| crystal | symmetry | case | functional | remark | result |
|---|---|---|---|---|---|
| reaction CH₃NC(CH₃)O* + O* → CH₃C(O)NCH₂* + OH* on the Ni(111) surface | - | - | harmonic transition-state theory on rev-vdW-DF2 | this method missed its lab check on barriers; the program warned about an electronic state | log10 of the forward rate constant in s⁻¹ at 200 °C, per site at unit coverages -1.3; log10 of the forward rate constant in s⁻¹ at 300 °C, per site at unit coverages 1.1; log10 of the forward rate constant in s⁻¹ at 400 °C, per site at unit coverages 2.8; log10 of the reverse rate constant in s⁻¹ at 300 °C, per site at unit coverages 2.9 |
| V_O near the Al₂O₃/GaAs(001) interface (As-terminated GaAs) | - | 5.9 Å into the amorphous Al2O3 from interface 1, the upper As-terminated (001) face of GaAs against Al2O3, total charge +1, reaction: H in the O vacancy → the vacancy + H on a nearby anion | r2SCAN + harmonic transition-state theory | one path at one site in one model; may include a change elsewhere in the stack; the products have a lower arrangement; only H's modes are counted; no tunnelling; not checked against measurements | factor by which the reverse reaction is faster with hydrogen than with deuterium at 125 °C 4.4; factor by which the reverse reaction is faster with hydrogen than with deuterium at 400 °C 2.5 |
| reaction Ru(dmbd)(CO)3(g) + 3 CH3OH(g) → Ru(s) + dmbd(g) + 6 HCHO(g) | - | dmbd: 2,3-dimethylbutadiene | ωB97M(2) with measured sublimation enthalpies | the same calculation in ωB97M-V missed its lab check | enthalpy change of the reaction at 298 K 5.28 eV |
| diamond cubic Si | Fd-3m | Pt on Si's site next to interstitial F, net spin 0 μB at charge +1 and 1 μB at charge 0, in a metastable form at charge 0 | hybrid DFT (HSE06) | it has rearranged away from the named sites; such energies were too low in their lab check | vertical luminescence energy for conduction-band electron capture, initial defect charge +1 0.20 eV; vertical optical transition energy for electron ionization at q = 0 0.36 eV; vertical photoluminescence energy for hole capture at charge 0 0.78 eV; optical ionization energy (vertical) for hole detrapping from charge +1 0.94 eV |
| gaseous Ru(C10H16)(cod) (C10H16 has SMILES C=C[CH-]CCC(C)=C([CH2-])C) | - | from the crystal with space group Pbca, 8 formula units per primitive cell | rev-vdW-DF2 | - | molecular dipole moment 1.12 D; Ru-C bond length (avg.) 2.234 Å |
| amorphous In-Ga-Zn oxide (In:Ga:Zn = 3:1:1) | - | In atom (neighbours O at 2.08, 2.13, 2.19 and 2.20 Å; nearest metal Ga at 3.05 Å; 1.87 Å from the defect) with the most spin in its sphere at an O vacancy holding one H (charge 0; as H on metal; the missing O was bonded to 2 In and 1 Zn; nearest metals In at 1.9 Å, Zn at 2.0 Å, In at 2.5 Å, Ga at 3.3 Å and In at 3.5 Å) | DFT (r2SCAN) | a learned potential made the glass; it may ionize in a larger cell; this form is never the stable one in HSE06 | atomic s spin population ρs in the PAW sphere 0.117 electrons; on-site p spin magnetisation within the PAW radius 0.094 electrons; l = 2 spin population in the atom's PAW augmentation sphere 0.003 electrons |
| In₂O₃ in the amorphous phase | - | hydroxyl's O at interstitial H (charge -1; with two electrons trapped on metals) | HSE06 ΔSCF on r2SCAN geometries | a learned potential made the glass; without the cell's charged background, about 0.2 eV higher per unit of positive charge; most sites may ionize in a larger cell; some sites aren't minima in HSE06; most sites include a lasting rearrangement of the glass; most sites are probably less stable than at charge +1 | average O 1s binding energy shift of 35 sites with respect to the O average in the defect-free film 1.20 eV; lowest O 1s core-level shift among 35 sites, relative to the mean O 1s binding energy of the defect-free film 0.44 eV; O 1s core-level binding energy shift relative to the O average in the defect-free film (maximum over 35 sites) 1.95 eV; O 1s core-level shift (CLS) averaged over the 4 sites with 2 In as bonded neighbours and referenced to the mean O binding energy in the defect-free film 1.17 eV; O 1s core-level shift (CLS) averaged over the 30 sites with 3 In as bonded neighbours and referenced to the mean O binding energy in the defect-free film 1.20 eV |
| baddeleyite-type HfO₂ | - | N at the O position paired with Nb at the Hf position (N_O–Nb_Hf), charge +1, spin 1/2, on the O site with 3 Hf at a mean 2.08 Å, about C1 symmetry, nucleus: Nb with 6 O at 1.92 to 2.20 Å and 1 N at 2.01 Å, part of the defect, 2.01 Å from the atom with the most spin | hybrid DFT (HSE06) | transition-metal guests' couplings missed their lab check; this charge is never the stable one | isotropic part of the ⁹³Nb hyperfine tensor -47.6 MHz; dipolar ⁹³Nb hyperfine coupling T (A∥ = A_iso + 2T) -2.97 MHz |